| Compound | Symmetry | System | Functional | Remark | Result |
|---|---|---|---|---|---|
| CoFe(010) surface | P21/m | 11.8 Å film | DFT-LDA | doubtful: it includes the strain energy of another functional's geometry | surface energy 2.9 J/m^2 |
| TiNbC2 | P2/m | - | PET-OMAD-S (machine-learned potential) | - | cell volume per atom 10 Å³ per atom |